{"compound": "monoclinic LiSbPo2", "space_group": "C2/c, monoclinic", "method": "r²SCAN+rVV10", "minimum Sb–Po interatomic distance [Å]": 2.97, "minimum Li–Po interatomic distance [Å]": 3.09}
{"compound": "Sr3Mg2In4", "space_group": "C2/m", "method": "DFT-r2SCAN", "minimum Mg–In interatomic distance [Å]": 2.90, "minimum Sr–In interatomic distance [Å]": 3.46}
{"compound": "triclinic C24H16CuF6O4", "space_group": "P-1, triclinic", "method": "r²SCAN+rVV10", "minimum H–C interatomic distance [Å]": 1.08, "minimum C–O interatomic distance [Å]": 1.27, "minimum C–F interatomic distance [Å]": 1.33, "nearest-neighbour C–C distance [Å]": 1.38, "minimum Cu–O interatomic distance [Å]": 1.90}
{"compound": "monoclinic C16H12Cl2F2N2", "space_group": "P21/c, monoclinic", "method": "r²SCAN+rVV10", "minimum C–H interatomic distance [Å]": 1.08, "minimum C–N interatomic distance [Å]": 1.27, "minimum C–F interatomic distance [Å]": 1.34, "nearest-neighbour C–C distance [Å]": 1.39, "minimum C–Cl interatomic distance [Å]": 1.72}